Within rev-vdW-DF2, monoclinic HfSe3 in P21/m (+2% strain along the [100] axis, no transverse cell relaxation) is found to have an energy relative to the unstrained cell of 2.625 meV/atom and a uniaxial stress, positive in tension of 1.847 GPa.
orthorhombic Cu2AuLa in Amm2 was studied in PBEsol, where its density of states within about 0.2 eV of the Fermi level equals 0.490 states/eV per atom.
orthorhombic CuPtPTe2 in Cmc21 was studied in r²SCAN, where its volume equals 21.6 Å³ per atom.
Rb2MnBr4 in Fmmm (+1% uniaxial strain along [001]) was studied in SevenNet-l3i5 (machine-learned potential), where its volume equals 36.1 Å³ per atom.
Within HSE06, β-Ni4Mo is found to have an elastic constant C33 of 324.2 GPa, an elastic constant C44 of 132.3 GPa, a Poisson's ratio (Hill average) of 0.331, a longitudinal speed of sound in a polycrystal of 6.151 km/s, a transverse speed of sound in a polycrystal of 3.094 km/s and an elastic Debye temperature of 461.1 K.
Within B3LYP, C6H8Cl2N2Ni in P2/c is found to have a calculated smallest direct gap of 3.789 eV.
Within PBEsol, tetragonal Sn3CoBa in I4mm is found to have a density of states within about 0.2 eV of the Fermi level of 0.489 states/eV per atom.
Within SCAN+rVV10, HfZrVTe6 in R3 (remark: doubtful: it includes the strain energy of another functional's geometry) is found to have a formation energy of -0.72 eV per atom.
orthorhombic GaB3N4 in Imm2 (at p = 8 GPa) was studied in r2SCAN+D3(BJ), where its longest distance from B to its first shell of neighbours equals 1.571 Å and its change in volume equals -12.98 %.
Within PBEsol, Y4AuZn in P4/mmm (-1.2% biaxial strain in the (001) plane) is found to have a density of states within about 0.2 eV of the Fermi level of 1.493 states/eV per atom, an energy relative to the unstrained cell of 1.692 meV/atom and a mean in-plane stress, positive in tension of -0.993 GPa.
Within SOGGA11, orthorhombic ScY2LaP4 in Imma (under biaxial strain of -1.5% in the (001) plane) is found to have a volume of 22.9 Å³ per atom.
Within HSEsol, tetragonal Sn2AuPt9 in P4/mmm (under biaxial strain of +3% in the (001) plane) (remark: doubtful) is found to have an energy relative to the unstrained cell of 11.84 meV/atom.
Al3Y3AgCuCd in P-6 was studied in PBEsol, where its volume equals 20.3 Å³ per atom.
tetragonal Mg4PbS3Se2 in I4mm was studied in PBEsol, where its formation energy equals -1.15 eV per atom.
Within LAK, hexagonal BiAuO2 in P63/mmc (remark: doubtful: it includes the strain energy of another functional's geometry) is found to have a formation energy of -0.91 eV per atom.
Within HLE17, triclinic C18H12P4 in P-1 (at p = 3 GPa) is found to have a hole mass (harmonic mean over directions) of 0.775 m_e.
Within PBEsol, rhombohedral TiBi2CaO6 in R3 is found to have a formation energy of -2.20 eV per atom.
gamma-SnCu3 (at p = 16 GPa) was studied in LDA, where its density of states within about 0.2 eV of the Fermi level equals 0.195 states/eV per atom and its mean Fermi velocity equals 13.01 10⁵ m/s.
GaAl4As4Sb in Imm2 was studied in MACE-MPA-0 (machine-learned potential), where its shear modulus (Hill average) equals 31.67 GPa, its Young's modulus (Hill average) equals 82.79 GPa, its Poisson's ratio (Hill average) equals 0.307, its Vickers hardness (empirical estimate) equals 4.782 GPa, its longitudinal speed of sound in a polycrystal equals 5.294 km/s and its transverse speed of sound in a polycrystal equals 2.792 km/s.
Within HSE06, Ag2HgSnSTe3 in Cm (-1.6% biaxial strain in the (010) plane) is found to have a calculated smallest direct gap of 0.468 eV.
Within PBEsol, triclinic TeSe3O in P1 (under biaxial strain of +1.5% in the (001) plane) is found to have a lattice constant a of 4.121 Å, a lattice constant b of 6.334 Å, a lattice constant c of 9.705 Å, a density of 5.162 g/cm³, a mean distance to the nearest neighbour of 2.237 Å and a shortest distance from Se to its first shell of neighbours of 2.329 Å.
Within SG4, Mg4CdSe2Te3 in R3m is found to have a hole mass (harmonic mean over directions) of 0.428 m_e.
Within vdW-DF-cx, Au4Ag4Sn in I4/mmm (remark: doubtful: it includes the strain energy of another functional's geometry) is found to have a formation energy of -0.07 eV per atom.
monoclinic Bi2Te3O10 in C2/c (under biaxial strain of -2.25% in the (001) plane) was studied in r²SCAN, where its longest distance from Bi to its first shell of neighbours equals 2.557 Å and its strain normal to the (001) plane equals 1.185 %.